When F6K3Zn (space group P-1) is calculated with HSE03 (remark: doubtful: a missing or small moment may come from starting with too little spin, or none), the calculated band gap is 0.0 eV.
When CHf2N4 (space group P-3m1) is calculated with GW (G0W0@r2SCAN), the calculated band gap is 3.6 eV.
We ran PET-OMat-S (machine-learned potential) on Ag2HgTe4Zr (space group I-42m) and found that its volume is 35 A^3/atom.
We ran PBEsol on ScTiNO2 (space group I212121) and found that its lowest zone-centre optic mode frequency (negative when imaginary) is -70.53 cm^-1, its orientationally averaged electronic relative permittivity εr,∞ is 8.437 and its orientationally averaged refractive index in the long-wavelength limit is 2.905.
When CuHf3Ni2 (space group P4/mmm) is calculated with r2SCAN, the density is 12.34 g/cm3, the mean nearest-neighbour (NN) spacing is 2.741 angstrom, the unit-cell parameter a is 3.187 angstrom, the unit cell dimension c is 9.492 angstrom and the mean Ni-site bond distance (CN = 8) is 2.738 angstrom.
We ran rVV10 on GeSb2Se4 (space group R-3m) (-1.5% uniaxial strain along [0001]) and found that its lowest zone-centre optic mode frequency (negative when imaginary) is -28.60 cm^-1.
We ran PBEsol on CaCo2SbSi (space group I4mm) (-1.2% biaxial strain in the (001) plane) (remark: without LO-TO splitting) and found that its highest Γ-point phonon frequency is 405 cm^-1.
We ran PBEsol on AlBaFSi (space group P4/nmm) and found that its formation enthalpy is -1.7 eV atom⁻¹.